First-principles data

β-Si3N4 (0001) with surface densities of 6.0 nm⁻² for NH2 and 6.0 nm⁻² for NH, Mo atom (in a molecule with no bond to the surface; bonded to 4 N) of intact adsorbed Mo(NtBu)2(NMe2)2, adsorbed at an areal density of 0.67/nm² by r2SCAN+rVV10 -> minimum Mo–N bond length 1.75 Å, longest Mo–N bond 1.98 Å, height relative to the topmost heavy atom of the surface before adsorption 3.8 Å